Simulation summary

- one Sn atom on free-standing graphene with a divacancy whose 4 rim atoms are replaced by N: RPBE on r2SCAN+rVV10 geometries (remark: the same calculation in r2SCAN+rVV10 missed its lab check) binding strength at the deepest site, measured from the isolated atom (positive if bound) 4.25 eV, transition-state energy relative to the isolated atom, for passage through the sheet -0.66 eV, ΔE at the most stable site, relative to an adatom on the defect-free sheet -4.28 eV, energy change from an adatom on the pristine sheet to the transition state for crossing the sheet -0.69 eV